Simulation summary

HISS gives an interstitial H2 in amorphous InGaZnO_x (In:Ga:Zn = 5:1:6) (void-adjacent site average, E_F = E_CBM, vs. H2(g)) (remark: a learned potential made the glass; not checked against measurements) a defect formation energy for undissociated H2 at charge 0 of 0.21 eV.